DFT results

formula & symmetry & theory & computed band gap [eV] \\
\hline
Na3Si3N5 & P-1 & GW (G₀W₀@r2SCAN) & 5.2 \\
CaBaSi & Pnma & hybrid DFT (HSE06) & 0.6 \\
Be4Si2BPN8 & P1 & DFT (r2SCAN) & 4.1 \\
Fe3Tl2CsO6 & P21 & hybrid DFT (HSE06) & 3.3 \\